First-principles data

crystal & symmetry & system & theory & remark & smallest-magnitude principal component of A(²⁷Al) [MHz] & intermediate-magnitude principal value of the ²⁷Al hyperfine tensor [MHz] & principal ²⁷Al hyperfine coupling of largest magnitude [MHz] \\
\hline
alpha-aluminum(III) oxide & #167 & As-on-Al substitution (AsAl), charge -3, spin 1/2, about C1 symmetry, nucleus: Al with 6 O at 1.85 to 2.02 Å, 2.67 Å from the atom with the most spin & hybrid DFT (HSE06) & this charge is never the stable one; the isotropic part lacks core polarization & 12.8 & 12.9 & 27.8 \\
aluminium nitride & - & H–vacancy defect pair (H(i)–V(N)), charge -1, spin 1/2, about C1 symmetry, nucleus: Al with 3 N at 1.90 to 1.94 Å, 3.07 Å from the atom with the most spin & hybrid DFT (HSE06) & the isotropic part lacks core polarization & 180 & 184 & 231 \\